Calculated properties

VPd2Zn (Fmmm, #69) by GGA-PBEsol → bulk modulus K 179 GPa
Ti3Se4Te2 (P3m1) by rVV10 → bulk modulus K 35 GPa
Si5CGe4 (I-4m2, #119) by PET-OMAD-S (machine-learned potential) → bulk modulus K 92 GPa
ScZn3AlO6 (R3m) by GGA-PBEsol → bulk modulus K 169 GPa
VAu (Pmma, #51) by r²SCAN → bulk modulus K 193 GPa
TaNi6Tl (P4/mmm, #123) by MACE-MPA-0 (machine-learned potential) → bulk modulus K 170 GPa
RbK2TlCl4 (P2/m) by HSE → bulk modulus K 17 GPa
AgAu4Sn (F-43m, #216) by HSE → bulk modulus K 105 GPa
Cu2Ag2Zn (I4/mmm, #139) by PET-OMat-S (machine-learned potential) → bulk modulus K 106 GPa
TaZrWMo (P4mm, #99) by HSE → bulk modulus K 195 GPa
InGa5N4As2 (P1, #1) by GGA-PBEsol → bulk modulus K 122 GPa
BaCdBiH (P3m1, #156) by GGA-PBEsol → bulk modulus K 37 GPa
Sc2RuIr (P4/mmm, #123) by GGA-PBEsol → bulk modulus K 171 GPa
LaIBr2 (Cmc21) by SevenNet-l3i5+D3(BJ) (machine-learned potential) → bulk modulus K 22 GPa
KHgBiBr3Cl3 (P1, #1) by MACE-MPA-0 (machine-learned potential) → bulk modulus K 7 GPa
Ag3BiSe4 (I-42m, #121) by PET-OMAD-S (machine-learned potential) → bulk modulus K 52 GPa
Hf3ZrTa4N4 (I4mm, #107) by GGA-PBEsol → bulk modulus K 237 GPa
MgZr4Cu (P4/mmm, #123) by SevenNet-l3i5 (machine-learned potential) → bulk modulus K 76 GPa
Cd3HgS2Te2 (R3m, #160) by GGA-PBEsol → bulk modulus K 48 GPa
Hf5ZrAuSn (Pmm2, #25) by GGA-PBEsol → bulk modulus K 127 GPa
Cs4Na2AsP (P-6m2) by GGA-PBEsol → bulk modulus K 11 GPa
Cs4H4TeS3 (Cm) by r²SCAN → bulk modulus K 13 GPa
K3AgBr2 (I4/mmm, #139) by GGA-PBEsol → bulk modulus K 13 GPa
Sn2Se3 (P-3m1, #164) by rVV10 → bulk modulus K 40 GPa
BaSr2Mg (Fm-3m, #225) by GGA-PBEsol → bulk modulus K 14 GPa
MgZnSeTe (R3m, #160) by SevenNet-l3i5 (machine-learned potential) → bulk modulus K 44 GPa
Cs2CaH2F2 (I4/mmm, #139) by PBE0+SOC → bulk modulus K 23 GPa
Zr2FeZn (P4/mmm, #123) by r²SCAN → bulk modulus K 108 GPa
AgAuCuTaTe4 (P222, #16) by PET-MAD-S 1.6 (machine-learned potential) → bulk modulus K 28 GPa
Ca2Bi3 (Immm, #71) by r²SCAN → bulk modulus K 41 GPa
diamond cubic Si (Fd-3m) by AFQMC → bulk modulus K 101 GPa; vs observed: bulk modulus 98 GPa (diamond)
Cs4SiGeS6 (Cm) by GGA-PBEsol → bulk modulus K 16 GPa